DFT results

Compound	Space group	Case	Functional	Result
barium lead tungsten oxide (Ba$_{2}$PbWO$_{6}$)	C2/m	-	HSE06	calculated E$_{g}$ 3.0 eV
Sn2Sb2Te3S2	Cm	-	HSE06	calculated smallest valence-to-conduction band gap at the same k-point 0.465 eV
MnRu5Al4	P4/mmm	-	MACE-MPA-0 (machine-learned potential)	V/N 14 A^3/atom
PbHg4Se5	I-4m2	-	vdW-DF3-opt2	calculated E$_{g}$ 0.0 eV
MnAl$_{2}$ intermetallic	P4/mmm	-	r²SCAN	magnetic moment per atom 0.6 μB per atom
Mg2TeS5	C2/c	-	MS2	density of states within about 0.4 eV of the Fermi energy 0.140 states/eV per atom
Ru$_{2}$PtPdNi$_{4}$ intermetallic	Pmm2	-2% (010) biaxial strain	PBEsol	density of states within about 0.2 eV of the Fermi energy 1.666 states/eV per atom; E(ε) − E(0) 10.16 meV per atom; avg. in-plane stress (+ = tension) -6.839 GPa
SrPbCo4C4	I422	-	PBEsol	density of states within about 0.2 eV of the Fermi energy 0.535 states/eV per atom